DFT results

When hexagonal Co₃Ni intermetallic in #194 is calculated with r2SCAN, the density of states at the Fermi level is 0.50 per eV per atom.